We ran PET-OMAD-S (machine-learned potential) on monoclinic Al$_{2}$In$_{2}$ScYN$_{6}$ in C2, #5 (remark: doubtful: the cell and its end members may not have kept one structure) and found that its formation energy referenced to the Imm2 phases of ScInAlN$_{3}$ and YInAlN$_{3}$ is 4.367 meV/atom.